Calculated properties

We ran r²SCAN+rVV10 on monoclinic La4GeSeS2 in P2/m and found that its states at the Fermi level per eV per atom of its element (La 5d) is 0.53, its states at the Fermi level per eV per atom of its element (La 4f) is 0.10, its states at the Fermi level per eV per atom of its element (Ge 4s) is 0.001, its states at the Fermi level per eV per atom of its element (Ge 4p) is 0.16, its states at the Fermi level per eV per atom of its element (Se 4p) is 0.054 and its states at the Fermi level per eV per atom of its element (S 3p) is 0.049.
When PaPd6In in P4/mmm is calculated with DFT-r2SCAN, the states at the Fermi level per eV per atom of its element (Pa 6d) is 0.10, the states at the Fermi level per eV per atom of its element (Pa 5f) is 0.35, the states at the Fermi level per eV per atom of its element (Pd 4d) is 0.041, the states at the Fermi level per eV per atom of its element (In 5s) is 0.023 and the states at the Fermi level per eV per atom of its element (In 5p) is 0.27.
We ran DFT-r2SCAN on L21 GaNi2Sc and found that its states at the Fermi level per eV per atom of its element (Sc 3d) is 0.45, its states at the Fermi level per eV per atom of its element (Ni 3d) is 0.60, its states at the Fermi level per eV per atom of its element (Ga 4s) is 0.041 and its states at the Fermi level per eV per atom of its element (Ga 4p) is 0.41.
When cubic Pt7Mg4Si6 in Im-3m is calculated with DFT-r2SCAN, the states at the Fermi level per eV per atom of its element (Pt 5d) is 0.12 and the states at the Fermi level per eV per atom of its element (Si 3p) is 0.10.
When Hf2TiIr3 in Immm is calculated with DFT-r2SCAN, the states at the Fermi level per eV per atom of its element (Hf 5d) is 0.39, the states at the Fermi level per eV per atom of its element (Ti 3d) is 0.43 and the states at the Fermi level per eV per atom of its element (Ir 5d) is 0.15.
When rhombohedral Pt2Ta3Ti3 in R32 is calculated with DFT-r2SCAN, the states at the Fermi level per eV per atom of its element (Ti 3d) is 0.54, the states at the Fermi level per eV per atom of its element (Ta 5d) is 0.49 and the states at the Fermi level per eV per atom of its element (Pt 5d) is 0.17.
We ran DFT-r2SCAN on monoclinic ZnHf2Si in P2_1/m and found that its states at the Fermi level per eV per atom of its element (Hf 5d) is 0.86, its states at the Fermi level per eV per atom of its element (Zn 3d) is 0.028 and its states at the Fermi level per eV per atom of its element (Si 3p) is 0.085.
When Ti3Nb2In2 in C2/m is calculated with DFT-r2SCAN, the states at the Fermi level per eV per atom of its element (Ti 3d) is 0.73, the states at the Fermi level per eV per atom of its element (Nb 4d) is 0.56, the states at the Fermi level per eV per atom of its element (In 5s) is 0.017 and the states at the Fermi level per eV per atom of its element (In 5p) is 0.23.
When tetragonal Pd6SrAs2 in P4/mmm is calculated with DFT-r2SCAN, the states at the Fermi level per eV per atom of its element (Sr 4d) is 0.36, the states at the Fermi level per eV per atom of its element (Pd 4d) is 0.54, the states at the Fermi level per eV per atom of its element (As 4s) is 0.065 and the states at the Fermi level per eV per atom of its element (As 4p) is 0.57.
When orthorhombic RhMo5V6 in Immm is calculated with DFT-r2SCAN, the states at the Fermi level per eV per atom of its element (V 3d) is 0.48, the states at the Fermi level per eV per atom of its element (Mo 4d) is 0.44 and the states at the Fermi level per eV per atom of its element (Rh 4d) is 0.36.
We ran DFT-r2SCAN on TaNb5Sb2 in P-4m2 and found that its states at the Fermi level per eV per atom of its element (Ta 5d) is 0.38, its states at the Fermi level per eV per atom of its element (Nb 4d) is 0.40, its states at the Fermi level per eV per atom of its element (Sb 5s) is 0.005 and its states at the Fermi level per eV per atom of its element (Sb 5p) is 0.024.
We ran r²SCAN+rVV10 on RbMnSe2 in I-4m2 and found that its states at the Fermi level per eV per atom of its element (Mn 3d) is 0.35 and its states at the Fermi level per eV per atom of its element (Se 4p) is 0.62.
When orthorhombic Pd2ErGe in Pnma is calculated with DFT-r2SCAN, the states at the Fermi level per eV per atom of its element (Er 5d) is 0.37, the states at the Fermi level per eV per atom of its element (Pd 4d) is 0.15, the states at the Fermi level per eV per atom of its element (Ge 4s) is 0.016 and the states at the Fermi level per eV per atom of its element (Ge 4p) is 0.33.
We ran DFT-r2SCAN on CuAu8Si2 in Immm and found that its states at the Fermi level per eV per atom of its element (Cu 3d) is 0.11, its states at the Fermi level per eV per atom of its element (Au 5d) is 0.094 and its states at the Fermi level per eV per atom of its element (Si 3p) is 0.41.
When orthorhombic Ga5Pd2Y in Immm is calculated with DFT-r2SCAN, the states at the Fermi level per eV per atom of its element (Y 4d) is 0.44, the states at the Fermi level per eV per atom of its element (Pd 4d) is 0.17, the states at the Fermi level per eV per atom of its element (Ga 4s) is 0.059 and the states at the Fermi level per eV per atom of its element (Ga 4p) is 0.21.
When monoclinic IrMg in C2/m is calculated with DFT-r2SCAN, the states at the Fermi level per eV per atom of its element (Ir 5d) is 0.29.